DFT results

Task: estimate the r²SCAN result for Hf4PS5 in C2/m.
Answer: enthalpy of formation -1.7 eV per atom